Simulation summary

Formula, Symmetry, Case, Theory, Result
La1 O3 Y1(11-20) surface, #156, 7.6-Å-thick slab, WC, ionization potential 4.0 eV
Co2 Cu1 Ni1(100) surface, #139, 3.4-Å-thick slab, DFT-PBE, density of states within about 0.2 eV of the Fermi level 1.126 states/eV per atom; spin polarisation near the Fermi level -72.95 %; largest spin moment on one atom 1.816 μB
Cr2 Sb1 Te1(11-20) surface, #187, 8.0-Å-thick slab, HSEsol, largest spin moment on one atom 3.777 μB
As1 Br3 Y2, #123, "selenium at the arsenic position (Se_As), 1 in every 4 substituted", PBE+rVV10L, density of states within about 0.4 eV of the Fermi level 0.178 states/eV per atom
Al6 As3 P1 Sb2, #6, -, DFT-PBEsol, hole mass (harmonic mean over directions) 0.226 m_e; energy of mixing from Al6PAs5 and Al6PSb5 in the Pm structure 27.44 meV/atom
In7 Te10, #155, "neutral tellurium vacancy (V_Te) (site 5 of 5), periodic cell with 34 atoms", DFT-PBEsol, mean outward shift of the defect site's first shell of neighbours -0.507 Å; largest shift of a host atom 0.565 Å
YTaO4, P2/c, "(010) surface, 5.4 Å film", DFT (LDA), mean distance to the nearest neighbour 1.921 Å; distance between the film's outermost nuclei 4.463 Å; shortest distance between two atoms 1.817 Å
SrCa3O4, R-3m, -, DFT-PBE, theoretical smallest direct gap 3.784 eV